Computed values

- La<sub>4</sub>As<sub>3</sub>S in No. 65: r2SCAN+rVV10 per-atom electron population of the occupied La(5d) states 1.9, per-atom electron population of the occupied La(4f) states 0.2, centroid of the occupied La 4f PDOS (E<sub>F</sub> = 0) -2.17 eV, per-atom electron population of the occupied As(4s) states 1.5, centroid of the occupied As 4s PDOS (E<sub>F</sub> = 0) -10.33 eV, per-atom electron population of the occupied As(4p) states 3.8
- Ti3Ni12Sb in P4/mmm: DFT (r2SCAN) computed bandgap energy 0.00 eV
- Mg<sub>3</sub>Ag<sub>2</sub>Au in No. 164: DFT (r2SCAN) interband contribution to ε<sub>2</sub> at 3 eV 3.5, interband contribution to ε<sub>2</sub> at 5 eV 3.2
- Ca4PtCu3 in Pmm2: DFT (r2SCAN) interband contribution to ε<sub>2</sub> at 0.5 eV 41, interband contribution to ε<sub>2</sub> at 0.75 eV 31, interband contribution to ε<sub>2</sub> at 1 eV 23, interband contribution to ε<sub>2</sub> at 1.25 eV 18, interband contribution to ε<sub>2</sub> at 1.5 eV 16, interband contribution to ε<sub>2</sub> at 2 eV 13
- Ta<sub>2</sub>GaC in No. 160: DFT (r2SCAN) (remark: metallic, and in good metals electrons carry most of the heat) Wiedemann–Franz estimate of κ<sub>e</sub> at T = 300 K 46 W/mK, bulk/shear modulus ratio 1.71, speed of longitudinal sound waves 5.39 km/s, S-wave velocity V<sub>S</sub> 3.09 km/s, average sound velocity 3.43 km/s, Θ<sub>D</sub> 422 K, lower limit of lattice thermal conductivity 1.1 W/mK
- BaPbSn2Se4 in P2/m: r2SCAN+rVV10 m<sub>e</sub>* (DOS) 0.28 m₀, effective density of states in the conduction band at 300 K 3.6e+18 cm⁻³, splitting between the lowest and second-lowest conduction bands 0.24 eV, hole effective mass 0.13 m₀, hole density-of-states effective mass 0.17 m₀, VB effective density of states at 300 K 1.8e+18 cm⁻³
- Gd<sub>2</sub>VZnAs<sub>2</sub>O<sub>2</sub> in No. 115: DFT (r2SCAN) orbital-resolved DOS at E<sub>F</sub> for Gd 5d (eV⁻¹ per Gd atom) 0.14, orbital-resolved DOS at E<sub>F</sub> for Gd 4f (eV⁻¹ per Gd atom) 0.024, orbital-resolved DOS at E<sub>F</sub> for V 3d (eV⁻¹ per V atom) 1.29, orbital-resolved DOS at E<sub>F</sub> for Zn 3d (eV⁻¹ per Zn atom) 0.012, orbital-resolved DOS at E<sub>F</sub> for As 4s (eV⁻¹ per As atom) 0.004, orbital-resolved DOS at E<sub>F</sub> for As 4p (eV⁻¹ per As atom) 0.25
- CsRb<sub>3</sub>Au<sub>6</sub>S<sub>5</sub> in No. 157: r2SCAN+rVV10 per-atom electron population of the occupied S(3p) states 4.8, mean energy of the filled sulfur 3p states measured from the valence band edge -2.57 eV